DFT results

At the HSE06 hybrid DFT level, the magnesium-oxygen pair (Mg$_{\mathrm{C}}$–O$_{\mathrm{C}}$) in carbon (C) (Fd$\bar{3}$m, no. 227) (charge +2, spin 1, about C3v symmetry, nucleus: Mg with 1 O at 1.77 Å and 11 C at 1.87 to 2.57 Å, part of the defect, 1.87 Å from the atom with the most spin) (remark: the isotropic part lacks core polarization) shows a principal ²⁵Mg hyperfine value (smallest in size) of 13.4 MHz, a principal ²⁵Mg hyperfine value (middle in size) of 13.4 MHz and a principal ²⁵Mg hyperfine value (largest in size) of 23.9 MHz.
At the HSE06 hybrid DFT level, mercury replacing magnesium in magnesium oxide (MgO) (charge -1, spin 1/2, about Oh symmetry, nucleus: Mg with 6 O at 2.10 to 2.13 Å, 2.97 Å from the atom with the most spin, mean of 12 alike) (remark: the isotropic part lacks core polarization) shows a principal ²⁵Mg hyperfine value (smallest in size) of -1.20 MHz, a principal ²⁵Mg hyperfine value (middle in size) of -1.24 MHz and a principal ²⁵Mg hyperfine value (largest in size) of -1.56 MHz.
According to HSE06 hybrid DFT, the magnesium-carbon pair (Mg$_{\mathrm{Si}}$–C$_{\mathrm{i}}$) in 4H-silicon carbide (4H polytype, charge +1, spin 1/2, on the quasi-cubic site of Si, about Cs symmetry, nucleus: Mg with 5 C at 1.89 to 2.11 Å and 3 Si at 2.32 to 2.55 Å, part of the defect, 1.91 Å from the atom with the most spin) (remark: the isotropic part lacks core polarization) has a principal ²⁵Mg hyperfine value (smallest in size) of -1.56 MHz, a principal ²⁵Mg hyperfine value (middle in size) of -1.61 MHz and a principal ²⁵Mg hyperfine value (largest in size) of -6.46 MHz.
At the HSE06 hybrid DFT level, C on N's site next to Mg on Si's site in beta-Si3N4 (P63/m) (charge 0, spin 1/2, on the N site with 3 Si at a mean 1.73 Å, about C1 symmetry, nucleus: Mg with 3 N at 1.90 to 1.92 Å and 1 C at 2.27 Å, part of the defect, 2.27 Å from the atom with the most spin) (remark: the isotropic part lacks core polarization) shows a principal ²⁵Mg hyperfine value (smallest in size) of -2.72 MHz, a principal ²⁵Mg hyperfine value (middle in size) of -2.79 MHz and a principal ²⁵Mg hyperfine value (largest in size) of -9.52 MHz.